Simulation summary

## double perovskite Ca₃TeO₆, P-for-O substitution (site 2 of 3), 1 in 24
MACE-MPA-0 (machine-learned potential) results
substitutional energy: 5.97 eV

## Nb5V in C2/m
GGA-PBEsol results
bulk modulus B: 182 GPa

## MoZrTi₂Se₈, two-dimensional structure
GGA-PBEsol results
DOS within ~0.4 eV of E_F: 0.482 states/eV per atom
electron spin polarization in an energy window around E_F: 4.10 %
largest local spin magnetic moment μ_spin: 0.487 μ_B

## dittmarite-type KH₂CoPO₅, Ge-for-P substitution, 1 in 4
HSE06 results
remark: doubtful: the run may have ended in a false, metastable or unconverged electronic or spin state
substitutional energy: 5.28 eV

## IrK₂Br₆(111) surface in #225, 11.7 Å film
r2SCAN+SOC results
work function: 5.92 eV

## MgF₂(010) surface in #60, 5.6 Å film
r²SCAN results
E_vac − E_VBM: 9.09 eV

## ZnNi₂Mo(110) surface in #123, 11.1 Å film
HSE06 results
work function: 4.28 eV

## MoBa₂O₄ in #139, neutral O vacancy (next to 2 Mo), 35-atom cell
r²SCAN results
avg. 1NN radial relaxation around the defect (+ outward, − inward): -0.020 angstrom
displacement d_max of the most displaced host atom: 0.066 angstrom